Simulation summary

Formula & System & Method & Remark & Optical dielectric constant normal to the c-axis & High-frequency relative permittivity ε$_{∞}$ along c \\
\hline
wurtzite GaN with 12.5% Mg and 4.17% W on the cation sublattice & stress-free, one quasi-random Ga40Mg6W2N48 cell & DFT (LDA) & the same calculation in r2SCAN+rVV10 missed its lab check & 5.95 & 6.28 \\
wz-ZnO with Y and compensating vacancies on 4.17% and 2.08% of the cation lattice sites, respectively & stress-free, one quasi-random Zn45Y2O48 cell & DFT (LDA) & the same calculation in r2SCAN+rVV10 missed its lab check & 4.86 & 4.92 \\
wurtzite GaN with Fe on 4.17% of the cation sites & stress-free, one quasi-random Ga46Fe2N48 cell & DFT (r2SCAN) & the same calculation in r2SCAN+rVV10 missed its lab check & 5.56 & 5.73 \\
wurtzite GaN with 8.33% Sr and 8.33% Zr on the cation sublattice & stress-free, one quasi-random Ga40Sr4Zr4N48 cell & DFT (LDA) & the same calculation in r2SCAN+rVV10 missed its lab check & 6.26 & 6.46 \\